First-principles data

Q: What does r²SCAN+rVV10 with HSE06 band edges give for monoclinic BiIn3Te6 (P21/m, no. 11)?
A: The p-type pinning energy E_pin(p) − E_VBM is -0.65 eV.